* P-containing Si(001) at −1% strain in equilibrium with a reservoir of Br at Δμ = 0 eV: VASP (PBE) clearing potential -0.918 eV, mean surface stress -0.0563 N/m, distance to a phase boundary 0.88 eV